Computed values

Crystal  Symmetry  Theory  Remark  Energy of mixing from CdZnIn4O8 and CdZnAl4O8 in the R3m structure [meV/atom]
rhombohedral In3AlZnCdO8  R3m  HSE  doubtful: the cell and its end members may not have kept one structure  66.51